Calculated properties

Within DFT (r2SCAN), CoRhGa2 (space group P4/mmm) is found to have a net moment of 0.00 μB/atom.

La3Ru (space group Pnma) was studied in DFT (r2SCAN), where its unscreened plasma energy of free electrons equals 1.82 eV, its least unscreened plasma energy over polarisations equals 1.76 eV, its lowest plasmon equals 10.11 eV, its plasmonic quality −ε1/ε2 at 633 nm equals 0.18, its sunlight absorbed by an opaque piece equals 39 % and its daylight through a 10 nm film equals 22 %.

Within DFT (r2SCAN), orthorhombic Ba₃Sn₅ (space group No. 63) is found to have a nearest neighbours (Sn–Sn) of 3.00 Å and a nearest neighbours (Ba–Sn) of 3.52 Å.

hexagonal RbCdP (space group No. 194) was studied in r²SCAN+rVV10, where its mean electron mass equals 0.09 m_e.

Within DFT (r2SCAN), orthorhombic Ta₁₃W₃ (space group No. 38) is found to have a reflectance (450 nm) of 46 %, a reflectance (550 nm) of 45 %, a reflectance (633 nm) of 46 % and a reflectance (650 nm) of 47 %.

rhombohedral MgAu₂Zn₄ (space group No. 166) was studied in DFT (r2SCAN), where its plasma frequency equals 7.72 eV, its rms Fermi velocity equals 12.1 ×10⁵ m/s, its resistivity times mean free path equals 10.5 ×10⁻¹⁶ Ω m², its lowest plasma frequency equals 5.87 eV, its highest plasma frequency equals 8.49 eV and its resistivity times mean free path along best axis equals 9.03 ×10⁻¹⁶ Ω m².

Within DFT (r2SCAN), MnNiSb4 (space group P2/m) is found to have a states at the Fermi level per eV per atom of its element (Mn 3d) of 0.44, a states at the Fermi level per eV per atom of its element (Ni 3d) of 0.36, a states at the Fermi level per eV per atom of its element (Sb 5s) of 0.040 and a states at the Fermi level per eV per atom of its element (Sb 5p) of 0.31.

Within r²SCAN+rVV10, monoclinic C₅H₄MnN₂O₅ (space group No. 4) is found to have an electron mass (at 14° from a) of 4.5 m_e, an electron mass (along b) of 8.3 m_e and an electron mass (at 14° from the normal to the ab plane) of 15 m_e.